Computed values

formula; system; theory; remark; energy of the unreacted molecule adjacent to the bond vs. the isolated molecule and guest-free glass [eV]
porous organosilicate glass (SiCOH) with two methyl groups to three Si (modelled as Si27C18O45H54); reaction Si-CH3 + H2 → Si-H + CH4 of one molecule with one Si-CH3 bond, at one 1.84 Å bond picked as typical, with the attacked Si bonded to 3 O and 1 C, and the leaving C to 3 H and 1 Si at angles of 111°, 111° and 111° to the bond; r2SCAN+rVV10; "not checked against measurements; the glass is a bond-switching model"; -0.08
AlN in non-crystalline form; reaction Al-N + H2 → Al-H + H-N of one molecule with one Al-N bond, single site chosen for a low-energy product: bond length 1.79 Å, Al under attack bound to 4 N, departing N bound to 3 Al with angles of 107° and 136° to that bond; PBE0-D3(BJ) on r2SCAN+rVV10 geometries; "not checked against measurements; a learned potential made the glass; the search is unsure in glasses with a metal"; 1.01
Zr₂Al₂O₇ in non-crystalline form; reaction Al-O + H2O → Al-OH + H-O of one molecule with one Al-O bond, single typical site, bond length 1.81 Å, target Al coordination: 5 O, leaving O coordination: 1 Al and 2 Zr, angles to the bond at O: 112°, 133°; r2SCAN on r2SCAN+rVV10 geometries; "not checked against measurements; a learned potential made the glass; other bonds change too; the search is unsure in glasses with a metal"; 0.96
Y₂Si₂O₇ in non-crystalline form; reaction Y-O + H2O → Y-OH + H-O of one molecule with one Y-O bond, at one 2.26 Å bond picked for a low product, with the attacked Y bonded to 8 O, and the leaving O to 1 Si and 2 Y at angles of 98° and 141° to the bond; PBE0-D3(BJ) on r2SCAN+rVV10 geometries; "not checked against measurements; a learned potential made the glass; other bonds change too; the search is unsure in glasses with a metal"; -1.63
Si₄O₅N₂ in non-crystalline form; reaction Si-O + NH3 → Si-NH2 + H-O of one molecule with one Si-O bond, attack at the Si of one SiO3N1 unit, 1.61 Å bond taken as typical, leaving O shared by 2 Si with a bridging angle of 149°; PBE0-D3(BJ) on r2SCAN+rVV10 geometries; "not checked against measurements; a learned potential made the glass"; 0.26
hydrogenated amorphous silicon carbide (SiC:H) with 42% H (modelled as Si40C44H60); reaction Si-CH3 + NH3 → Si-NH2 + CH4 of one molecule with one Si-CH3 bond, at one 1.88 Å bond picked as typical, with the attacked Si bonded to 4 C, and the leaving C to 3 H and 1 Si at angles of 106°, 108° and 120° to the bond; PBE0-D3(BJ) on r2SCAN+rVV10 geometries; "not checked against measurements; the glass is a bond-switching model"; -0.04
Si₄₀O₇₀ model of amorphous SiOₓ with x = 1.75; reaction Si-Si + HF → Si-F + H-Si of one molecule with one Si-Si bond, cleaving one typical 2.32 Å bond, attacked Si center with 3 O and 1 Si ligands, leaving Si with 2 O and 2 Si, angles to the bond at the leaving atom 106°, 106° and 117°; r2SCAN on r2SCAN+rVV10 geometries; "not checked against measurements; the glass is a bond-switching model"; 0.08
amorphous silicon oxycarbide with 9% C and no H (modelled as Si42C10O64); reaction Si-O + H2 → Si-H + H-O of one molecule with one Si-O bond, at one 1.63 Å bond picked as typical, with the attacked Si bonded to 4 O, and the leaving O to 2 Si at an angle of 134° to the bond; r2SCAN on r2SCAN+rVV10 geometries; "not checked against measurements; the glass is a bond-switching model"; 0.17
organosilicate glass (SiCOH) with 25% of its bridges as Si-CH₂-Si (Si₃₂C₁₆O₄₈H₃₂ model); reaction Si-O + HBr → Si-Br + H-O of one molecule with one Si-O bond, site selected for a low-energy activated complex, Si–O distance 1.64 Å, first shell of 3 O and 1 C for the attacked Si and 2 Si for the leaving O, Si–O–Si = 135°; PBE0-D3(BJ) on r2SCAN+rVV10 geometries; "not checked against measurements; the glass is a bond-switching model"; -0.15
amorphous HfAl2O5; reaction Al-O + H2O → Al-OH + H-O of one molecule with one Al-O bond, at one 1.75 Å bond picked as typical, with the attacked Al bonded to 4 O, and the leaving O to 1 Al and 2 Hf at angles of 96° and 126° to the bond; r2SCAN on r2SCAN+rVV10 geometries; "not checked against measurements; a learned potential made the glass; other bonds change too; the search is unsure in glasses with a metal; includes a lasting rearrangement of the glass"; 0.80
Si-rich hydrogenated amorphous silicon nitride (a-SiN:H, 13 at.% H, Si₅₂N₅₆H₁₆ supercell); reaction Si-N + H2 → Si-H + H-N of one molecule with one Si-N bond, one bond selected for low E_TS, r = 1.85 Å, CN(attacked Si) = 4 N, CN(leaving N) = 3 Si, θ(Si–N–Si) = 110° and 131° relative to the bond; PBE0-D3(BJ) on r2SCAN+rVV10 geometries; "not checked against measurements; the glass is a bond-switching model"; -0.16
amorphous silicon nitride with 20 at.% incorporated H (SiN:H, simulated as Si₄₄N₆₂H₂₆); reaction Si-N + NH3 → Si-NH2 + H-N of one molecule with one Si-N bond, at one 1.79 Å bond picked for a low transition state and for a low product, with the attacked Si bonded to 1 H and 3 N, and the leaving N to 1 H and 2 Si at angles of 109° and 136° to the bond; PBE0-D3(BJ) on r2SCAN+rVV10 geometries; "not checked against measurements; the glass is a bond-switching model; includes a lasting rearrangement of the glass"; -0.54